Within PBEsol, TiRuRhTl (space group F-43m) is found to have a minimum optical phonon frequency ω_min at the Γ point (imaginary modes negative) of 175.7 cm^-1. Na₂Cs₄SbP (space group P6̄m2) was studied in N12, where its minimum optical phonon frequency ω_min at the Γ point (imaginary modes negative) equals 15.28 cm^-1. Within PET-OMAD-S (machine-learned potential), Ge₇Si (space group P4̄m2) (uniaxial strain ε = +2% along [100]) is found to have a minimum optical phonon frequency ω_min at the Γ point (imaginary modes negative) of 68.29 cm^-1. Ti5Mo4Cu (space group P4/mmm) was studied in EAM (force field), where its minimum optical phonon frequency ω_min at the Γ point (imaginary modes negative) equals 70.95 cm^-1. Ru₈Ir (space group I4/mmm) was studied in SevenNet-l3i5 (machine-learned potential), where its minimum optical phonon frequency ω_min at the Γ point (imaginary modes negative) equals 66.35 cm^-1. LiC₂N₃ (space group Cmcm) was studied in rVV10, where its minimum optical phonon frequency ω_min at the Γ point (imaginary modes negative) equals 41.32 cm^-1. Within PBEsol, Zr₄C (space group Pm3̄m) is found to have a minimum optical phonon frequency ω_min at the Γ point (imaginary modes negative) of 142.4 cm^-1. Ni₇Zr (space group P6̄m2) was studied in PET-OMat-S (machine-learned potential), where its minimum optical phonon frequency ω_min at the Γ point (imaginary modes negative) equals 107.0 cm^-1. Within HSE06, CuNiCoZr (space group Pmmm) is found to have a minimum optical phonon frequency ω_min at the Γ point (imaginary modes negative) of 145.1 cm^-1. Within MACE-MPA-0 (machine-learned potential), Ti7FeN2 (space group Fm-3m) (remark: not the ground state) is found to have a minimum optical phonon frequency ω_min at the Γ point (imaginary modes negative) of -51.84 cm^-1. Sn₃In₂Cu₃ (space group R3̄m) was studied in HISS (remark: doubtful: it relaxed to a cell whose proportions differ from the given one's by over 8%), where its minimum optical phonon frequency ω_min at the Γ point (imaginary modes negative) equals -60.51 cm^-1. Within PET-MAD-S 1.6 (machine-learned potential), CaPdGaGe (space group R3m) is found to have a minimum optical phonon frequency ω_min at the Γ point (imaginary modes negative) of 103.9 cm^-1.